| Crystal | Symmetry | Method | Remark | Highest Γ-point phonon frequency [1/cm] |
|---|---|---|---|---|
| CdHgZn2Te4 | I-4 | r2SCAN | without LO-TO splitting | 177 |
| AuAsTe4 | C2/m | r2SCAN | without LO-TO splitting | 151 |